First-principles data

compound; space group; method; density ρ [g/cm^3]; energy relative to competing phases [meV atom⁻¹]
MgSn2F6; Pmn21; rev-vdW-DF2; 4.44; 25